DFT results

compound  case  method  remark  Gibbs energy of the reactant complex relative to the separated reactants (25 °C) [kJ/mol]  Gibbs energy of the first transition state relative to the separated reactants (Si-O forms and H transfer, 25 °C) [kJ/mol]  Gibbs energy of the intermediate relative to the separated reactants (adduct, 25 °C) [kJ/mol]  Gibbs energy of the second transition state relative to the separated reactants (Ge-O forms, Si-Ge breaks, O-O breaks and 2 H transfers, 25 °C) [kJ/mol]  Gibbs energy of the product complex relative to the separated reactants (25 °C) [kJ/mol]
aq. H2O2 oxidation of Si(GeH3)(OH)2-GeH3 (Si-Ge bond, SiGe cluster model)  6 additional explicit water molecules, 1 M etchant, stepwise oxidation  ωB97M-V/C-PCM//B3LYP-D4  this method missed its lab check  13.8  72.1  73.1  90.8  -451.7